Computed values

According to r²SCAN, U₂BC in C2/m has a formation energy of -0.34 eV per atom.

According to r2SCAN+rVV10, Rb2Pt3Nb2O12 in C2/m has a formation energy of -1.69 eV per atom.

At the r2SCAN+U+rVV10 level, PtFe₂Br₈ in C2/m shows a formation energy of -0.48 eV per atom.

At the r2SCAN+rVV10 level, PaLi₈O₆ in R3̄ shows a formation energy of -2.35 eV per atom.

According to r²SCAN, WAs₂ in C2/m has a formation energy of -0.07 eV per atom.

At the PBE level, ScLiS₂ in R3̄m shows a formation energy of -1.79 eV per atom.

According to r2SCAN+U, CrV5O6 in P-1 has a formation energy of -2.07 eV per atom.

At the r2SCAN+U level, VLiO₂F₂ in P2/c shows a formation energy of -2.69 eV per atom.

According to r²SCAN, BaZnTl in P63/mmc has a formation energy of -0.34 eV per atom.

At the r2SCAN+U level, V₃Li₅O₈ in C2/m shows a formation energy of -2.45 eV per atom.

According to r2SCANh, Cu₂OHF₃ in Pc has a formation energy of -1.61 eV per atom.

At the r2SCAN+U level, CoLiK₂F₆ in C2/m shows a formation energy of -2.79 eV per atom.

According to PBE, ReCr₃ in Pm3̄n has a formation energy of 0.05 eV per atom.

At the r2SCAN+U level, Cr₂O₃F in Pmn2₁ shows a formation energy of -2.35 eV per atom.

At the r2SCAN+rVV10 level, SnCsBr₃ in Pbam shows a formation energy of -1.35 eV per atom.

At the PBE level, PtK₂P₂ in Cmcm shows a formation energy of -0.56 eV per atom.